DFT results

[DFT (r2SCAN)] tetragonal CuAu₆Sn [P4/mmm] (remark: metallic, and in good metals electrons carry most of the heat): B/G = 18.6, longitudinal speed of sound = 2.94 km s⁻¹, v_t = 0.66 km s⁻¹, average sound speed v_avg = 0.75 km s⁻¹, Debye temperature = 86 K, minimum lattice thermal conductivity = 0.35 W m⁻¹ K⁻¹
[r2SCAN+U] monoclinic CaLa₂VO₆ [P2₁/c]: B/G = 2.21, longitudinal speed of sound = 6.35 km s⁻¹, v_t = 3.37 km s⁻¹, average sound speed v_avg = 3.77 km s⁻¹, Debye temperature = 472 K, minimum lattice thermal conductivity = 1.3 W m⁻¹ K⁻¹